crystal; space group; case; theory; remark; result; experiment
MgCdZn4O6; No. 156; Mn_Zn (site 2 of 4), x_Mn = 25%; PBE+U; -; "M_tot per cell 4.975 μB; largest local magnetic moment (spin contribution) 4.467 μB"; -
HfSSe; No. 164; neutral V_Se, 24-atom host supercell, chemical potentials taken from the elemental phases; PBE; doubtful: it includes the strain energy of another functional's geometry; energy of formation 3.40 eV; -
rutile GeO2 (100); -; t_film = 4.4 Å; PBE; -; γ_surf 0.75 J m-2; -
CsCl-type CsBr; Pm-3m; -; LDA+SOC; -; calculated minimum direct band gap 4.030 eV; band gap 7.3 eV (CsCl type, mostly low-temperature values)
W2SSe3; No. 156; neutral V_Se (site 1 of 3), 24-atom host supercell, chemical potentials taken from the elemental phases; r2SCAN+D3(BJ); -; energy of formation 3.17 eV; -
Hf3ZrN4; No. 8; neutral C_i, 40-atom simulation cell; PBEsol; -; DOS within ~0.4 eV of EF 0.246 states/eV per atom; -
SnSiGe2; No. 122; As_Ge, site fraction 1/16; LDA; doubtful; substitution energy 0.42 eV; -
2H-TaS2; -; Se_S, site fraction 1/16; rev-vdW-DF2; doubtful; DOS within ~0.4 eV of EF 0.604 states/eV per atom; -
ScYAlN3; No. 156; Pb_Y, site fraction 1/4; LDA; -; "lattice parameter a 3.146 Å; c 7.750 Å; mean dopant–neighbour distance over the 6 closest atoms 2.404 Å; atomic volume change ΔΩ/Ω0 0.578 %"; -
AlP; No. 44; neutral V_P, 32-atom simulation cell, -1% equibiaxial strain parallel to (110); PBEsol; -; "M_tot per cell 0.998 μB; largest local magnetic moment (spin contribution) 0.066 μB"; -
KYS2 (11-20); No. 166; t_film = 8.1 Å; PBE; -; γ_surf 0.62 J m-2; -
FeCoNi (100); No. 107; t_film = 6.1 Å; WC; -; magnetization M 1.74 μ_B/atom; -
KNaH2; P4/mmm; (110) surface, 10.3 Å film; PBEsol; -; CBM depth below vacuum 1.00 eV; -
ZrTiSeS3O2; -; sheet; PBEsol; doubtful; ionization potential (IP) 5.20 eV; -
SnPbSi3CGe4 (010); No. 8; t_film = 5.8 Å; PBE; -; DOS within ~0.2 eV of EF 0.422 states/eV per atom; -
SrZrO3; Pnma; (001) surface, 5.8 Å film; RPBE; -; calculated electronic band gap 3.66 eV; -